Computed values

Mg4In2AsPN8 [Pm]; HSE06 hybrid DFT (remark: doubtful: it includes the strain energy of another functional's geometry); mixing energy relative to Mg2InPN4 and Mg2InAsN4 in the Pmn21 structure: 4.468 meV/atom